r2SCAN + SOC + Boltzmann transport with a constant mean free path gives LuIrSn [P6̄2m, #189] (r²SCAN geometry) (remark: the same calculation in r2SCAN missed its lab check; a component's sign depends on the scattering that is assumed; so anisotropic that a polycrystal's value can lie far from the mean) a low-field Hall coefficient R_0 for H ∥ a at T = 295 K of -0.925 ×10⁻¹⁰ m³/C, a 295 K low-field ordinary Hall coefficient (B along c, electrons negative, holes positive) of 12.9 ×10⁻¹⁰ m³/C and an orientationally averaged weak-field ordinary Hall coefficient at 295 K of 3.67 ×10⁻¹⁰ m³/C. r2SCAN + SOC + Boltzmann transport with a constant mean free path gives CaAg₂ [Imma, #74] (relaxed using the r2SCAN functional, a the shortest axis and c the longest) (remark: the same calculation in r2SCAN missed its lab check) a low-field Hall coefficient R_0 for H ∥ a at T = 295 K of -7.46 ×10⁻¹⁰ m³/C, an ordinary Hall effect (OHE) coefficient in a weak b-axis magnetic field at 295 K (negative for electrons) of -2.12 ×10⁻¹⁰ m³/C, a 295 K low-field ordinary Hall coefficient (B along c, electrons negative, holes positive) of -2.88 ×10⁻¹⁰ m³/C and an orientationally averaged weak-field ordinary Hall coefficient at 295 K of -4.15 ×10⁻¹⁰ m³/C. r2SCAN + SOC + Boltzmann transport with a constant mean free path gives YCu₄Al₈ [I4/mmm, #139] (r²SCAN geometry) (remark: the same calculation in r2SCAN missed its lab check; a component's sign depends on the scattering that is assumed) a low-field Hall coefficient R_0 for H ∥ a at T = 295 K of 1.50 ×10⁻¹⁰ m³/C, a 295 K low-field ordinary Hall coefficient (B along c, electrons negative, holes positive) of -2.25 ×10⁻¹⁰ m³/C and an orientationally averaged weak-field ordinary Hall coefficient at 295 K of 0.246 ×10⁻¹⁰ m³/C. HSE06 + Boltzmann transport with a constant mean free path predicts that YNiGe₃ [Cmmm, #65] (relaxed using the r2SCAN functional, a the shortest axis and b the longest) (remark: the same calculation in r2SCAN missed its lab check; a component's sign depends on the scattering that is assumed; so anisotropic that a polycrystal's value can lie far from the mean) has a low-field Hall coefficient R_0 for H ∥ a at T = 295 K of -0.217 ×10⁻¹⁰ m³/C, an ordinary Hall effect (OHE) coefficient in a weak b-axis magnetic field at 295 K (negative for electrons) of 4.84 ×10⁻¹⁰ m³/C, a 295 K low-field ordinary Hall coefficient (B along c, electrons negative, holes positive) of -4.02 ×10⁻¹⁰ m³/C and an orientationally averaged weak-field ordinary Hall coefficient at 295 K of 0.200 ×10⁻¹⁰ m³/C. PBEsol + Boltzmann transport with a constant relaxation time gives C15 LaRh2 [Fd-3m] (r2SCAN structure) (remark: the same calculation in r2SCAN missed its lab check on Hall coefficients for a constant mean free path) an ordinary Hall coefficient R_0 in the weak-field limit at 295 K (negative for electron-like carriers) of 2.31 ×10⁻¹⁰ m³/C. HSE06 + Boltzmann transport with a constant mean free path gives NbNiP [Pnma, #62] (relaxed using the r2SCAN functional, b the shortest axis and c the longest) (remark: the same calculation in r2SCAN missed its lab check; the mean Hall coefficient's sign depends on the scattering that is assumed) a low-field Hall coefficient R_0 for H ∥ a at T = 295 K of 22.4 ×10⁻¹⁰ m³/C, an ordinary Hall effect (OHE) coefficient in a weak b-axis magnetic field at 295 K (negative for electrons) of 24.6 ×10⁻¹⁰ m³/C, a 295 K low-field ordinary Hall coefficient (B along c, electrons negative, holes positive) of -33.0 ×10⁻¹⁰ m³/C and an orientationally averaged weak-field ordinary Hall coefficient at 295 K of 4.67 ×10⁻¹⁰ m³/C. HSE06 + Boltzmann transport with a constant mean free path gives YPb₂ [Cmcm, #63] (r2SCAN cell and atomic positions, with b > a > c) (remark: the same calculation in r2SCAN missed its lab check; a component's sign depends on the scattering that is assumed) a low-field Hall coefficient R_0 for H ∥ a at T = 295 K of -0.305 ×10⁻¹⁰ m³/C, an ordinary Hall effect (OHE) coefficient in a weak b-axis magnetic field at 295 K (negative for electrons) of -0.852 ×10⁻¹⁰ m³/C, a 295 K low-field ordinary Hall coefficient (B along c, electrons negative, holes positive) of 0.154 ×10⁻¹⁰ m³/C and an orientationally averaged weak-field ordinary Hall coefficient at 295 K of -0.334 ×10⁻¹⁰ m³/C. PBEsol + Boltzmann transport with a constant mean free path gives IrO2 [P42/mnm] (r2SCAN structure) (remark: the same calculation in r2SCAN missed its lab check) a low-field Hall coefficient R_0 for H ∥ a at T = 295 K of 1.61 ×10⁻¹⁰ m³/C, a 295 K low-field ordinary Hall coefficient (B along c, electrons negative, holes positive) of -0.925 ×10⁻¹⁰ m³/C and an orientationally averaged weak-field ordinary Hall coefficient at 295 K of 0.768 ×10⁻¹⁰ m³/C. HSE06 + Boltzmann transport with a constant mean free path predicts that YZnAl [P6₃/mmc, #194] (r²SCAN geometry) (remark: the same calculation in r2SCAN missed its lab check) has a low-field Hall coefficient R_0 for H ∥ a at T = 295 K of 2.82 ×10⁻¹⁰ m³/C, a 295 K low-field ordinary Hall coefficient (B along c, electrons negative, holes positive) of 1.31 ×10⁻¹⁰ m³/C and an orientationally averaged weak-field ordinary Hall coefficient at 295 K of 2.31 ×10⁻¹⁰ m³/C. HSE06 + Boltzmann transport with a constant relaxation time gives ScAg₄ [I4/m, #87] (r²SCAN geometry) (remark: the same calculation in r2SCAN missed its lab check on Hall coefficients for a constant mean free path; a component's sign depends on the scattering that is assumed) a low-field Hall coefficient R_0 for H ∥ a at T = 295 K of 1.17 ×10⁻¹⁰ m³/C, a 295 K low-field ordinary Hall coefficient (B along c, electrons negative, holes positive) of -1.12 ×10⁻¹⁰ m³/C and an orientationally averaged weak-field ordinary Hall coefficient at 295 K of 0.409 ×10⁻¹⁰ m³/C. LAK + Boltzmann transport with a constant relaxation time predicts that YAlSi [Cmcm] (r2SCAN structure, axes a < c < b) (remark: the same calculation in r2SCAN missed its lab check on Hall coefficients for a constant mean free path; the mean Hall coefficient's sign depends on the scattering that is assumed; so anisotropic that a polycrystal's value can lie far from the mean) has a low-field Hall coefficient R_0 for H ∥ a at T = 295 K of -2.28 ×10⁻¹⁰ m³/C, an ordinary Hall effect (OHE) coefficient in a weak b-axis magnetic field at 295 K (negative for electrons) of -3.37 ×10⁻¹⁰ m³/C, a 295 K low-field ordinary Hall coefficient (B along c, electrons negative, holes positive) of 4.08 ×10⁻¹⁰ m³/C and an orientationally averaged weak-field ordinary Hall coefficient at 295 K of -0.523 ×10⁻¹⁰ m³/C. PBEsol + Boltzmann transport with a constant relaxation time predicts that ThCr2Si2-type SrPd₂Sb₂ (r²SCAN geometry) (remark: the same calculation in r2SCAN missed its lab check on Hall coefficients for a constant mean free path) has a low-field Hall coefficient R_0 for H ∥ a at T = 295 K of 2.10 ×10⁻¹⁰ m³/C, a 295 K low-field ordinary Hall coefficient (B along c, electrons negative, holes positive) of -0.799 ×10⁻¹⁰ m³/C and an orientationally averaged weak-field ordinary Hall coefficient at 295 K of 1.13 ×10⁻¹⁰ m³/C. r2SCAN + Boltzmann transport with a constant mean free path gives Mg₃Pt₂Al [Fd3̄m, #227] (r²SCAN geometry) (remark: this method missed its lab check; the bands' parts of the mean Hall coefficient nearly cancel, so unequal scattering could change even its sign) an ordinary Hall coefficient R_0 in the weak-field limit at 295 K (negative for electron-like carriers) of -0.824 ×10⁻¹⁰ m³/C. LAK + Boltzmann transport with a constant relaxation time gives Zr7P4 [C2/m] (r2SCAN structure, axes b < c < a) (remark: the same calculation in r2SCAN missed its lab check on Hall coefficients for a constant mean free path; the mean Hall coefficient's sign depends on the scattering that is assumed; so anisotropic that a polycrystal's value can lie far from the mean) an orientationally averaged weak-field ordinary Hall coefficient at 295 K of 4.42 ×10⁻¹⁰ m³/C. r2SCAN + SOC + Boltzmann transport with a constant mean free path gives klockmannite CuSe [P6₃/mmc, #194] (r²SCAN geometry) (remark: the same calculation in r2SCAN missed its lab check; so anisotropic that a polycrystal's value can lie far from the mean) a low-field Hall coefficient R_0 for H ∥ a at T = 295 K of 4.92 ×10⁻¹⁰ m³/C, a 295 K low-field ordinary Hall coefficient (B along c, electrons negative, holes positive) of 7.79 ×10⁻¹⁰ m³/C and an orientationally averaged weak-field ordinary Hall coefficient at 295 K of 5.88 ×10⁻¹⁰ m³/C. PBEsol + Boltzmann transport with a constant mean free path predicts that Cu3Au-type Ni₃Sn (r²SCAN geometry) (remark: the same calculation in r2SCAN missed its lab check; the mean Hall coefficient's sign depends on the scattering that is assumed) has an ordinary Hall coefficient R_0 in the weak-field limit at 295 K (negative for electron-like carriers) of 5.74 ×10⁻¹⁰ m³/C. r2SCAN + Boltzmann transport with electron-phonon scattering gives Ta₂AlC MAX phase (remark: this method missed its lab check on Hall coefficients for a constant mean free path; so anisotropic that a polycrystal's value can lie far from the mean) a low-field Hall coefficient R_0 for H ∥ a at T = 295 K of -4.14 ×10⁻¹⁰ m³/C, a 295 K low-field ordinary Hall coefficient (B along c, electrons negative, holes positive) of -0.479 ×10⁻¹⁰ m³/C, an orientationally averaged weak-field ordinary Hall coefficient at 295 K of -2.92 ×10⁻¹⁰ m³/C and a phonon-limited Hall mobility at 295 K from direction-averaged transport coefficients of 22 cm² V⁻¹ s⁻¹. PBEsol + Boltzmann transport with a constant relaxation time predicts that IrGe₄ [P3₁21, #152] (r²SCAN geometry) (remark: the same calculation in r2SCAN missed its lab check on Hall coefficients for a constant mean free path; so anisotropic that a polycrystal's value can lie far from the mean) has a low-field Hall coefficient R_0 for H ∥ a at T = 295 K of 12.1 ×10⁻¹⁰ m³/C, a 295 K low-field ordinary Hall coefficient (B along c, electrons negative, holes positive) of 35.1 ×10⁻¹⁰ m³/C and an orientationally averaged weak-field ordinary Hall coefficient at 295 K of 19.8 ×10⁻¹⁰ m³/C. HSE06 + Boltzmann transport with a constant relaxation time gives YIrGe₂ [Immm, #71] (relaxed using the r2SCAN functional, a the shortest axis and c the longest) (remark: the same calculation in r2SCAN missed its lab check on Hall coefficients for a constant mean free path; so anisotropic that a polycrystal's value can lie far from the mean) a low-field Hall coefficient R_0 for H ∥ a at T = 295 K of -18.9 ×10⁻¹⁰ m³/C, an ordinary Hall effect (OHE) coefficient in a weak b-axis magnetic field at 295 K (negative for electrons) of 4.59 ×10⁻¹⁰ m³/C, a 295 K low-field ordinary Hall coefficient (B along c, electrons negative, holes positive) of 3.87 ×10⁻¹⁰ m³/C and an orientationally averaged weak-field ordinary Hall coefficient at 295 K of -3.49 ×10⁻¹⁰ m³/C. LAK + Boltzmann transport with a constant relaxation time gives B2 RuGa [Pm3̄m, #221] (r²SCAN geometry) (remark: the same calculation in r2SCAN missed its lab check on Hall coefficients for a constant mean free path) an ordinary Hall coefficient R_0 in the weak-field limit at 295 K (negative for electron-like carriers) of 1.40 ×10⁻¹⁰ m³/C. r2SCAN + Boltzmann transport with a constant mean free path gives orthorhombic Ta₂NiSe₅ (relaxed using the r2SCAN functional, a the shortest axis and c the longest) (remark: this method missed its lab check; without dispersion, so weakly bound layers or chains may lie too far apart; the mean Hall coefficient's sign depends on the scattering that is assumed; the bands' parts of the mean Hall coefficient nearly cancel, so unequal scattering could change even its sign; so anisotropic that a polycrystal's value can lie far from the mean) a low-field Hall coefficient R_0 for H ∥ a at T = 295 K of -36.8 ×10⁻¹⁰ m³/C, an ordinary Hall effect (OHE) coefficient in a weak b-axis magnetic field at 295 K (negative for electrons) of 110 ×10⁻¹⁰ m³/C, a 295 K low-field ordinary Hall coefficient (B along c, electrons negative, holes positive) of -126 ×10⁻¹⁰ m³/C and an orientationally averaged weak-field ordinary Hall coefficient at 295 K of -17.6 ×10⁻¹⁰ m³/C. r2SCAN + Boltzmann transport with a constant relaxation time predicts that YGe3 [Cmcm] (r2SCAN structure, axes c < a < b) (remark: this method missed its lab check on Hall coefficients for a constant mean free path; so anisotropic that a polycrystal's value can lie far from the mean) has a low-field Hall coefficient R_0 for H ∥ a at T = 295 K of -1.89 ×10⁻¹⁰ m³/C, an ordinary Hall effect (OHE) coefficient in a weak b-axis magnetic field at 295 K (negative for electrons) of 0.343 ×10⁻¹⁰ m³/C, a 295 K low-field ordinary Hall coefficient (B along c, electrons negative, holes positive) of 1.84 ×10⁻¹⁰ m³/C and an orientationally averaged weak-field ordinary Hall coefficient at 295 K of 0.099 ×10⁻¹⁰ m³/C. LAK + Boltzmann transport with a constant mean free path predicts that CaNiGeH [P4/nmm, #129] (r²SCAN geometry) (remark: the same calculation in r2SCAN missed its lab check; so anisotropic that a polycrystal's value can lie far from the mean) has a low-field Hall coefficient R_0 for H ∥ a at T = 295 K of 5.30 ×10⁻¹⁰ m³/C, a 295 K low-field ordinary Hall coefficient (B along c, electrons negative, holes positive) of -0.800 ×10⁻¹⁰ m³/C and an orientationally averaged weak-field ordinary Hall coefficient at 295 K of 3.27 ×10⁻¹⁰ m³/C. PBEsol + Boltzmann transport with a constant mean free path predicts that HfRuSb [F-43m] (r2SCAN structure) (remark: the same calculation in r2SCAN missed its lab check) has an ordinary Hall coefficient R_0 in the weak-field limit at 295 K (negative for electron-like carriers) of 2.23 ×10⁻¹⁰ m³/C.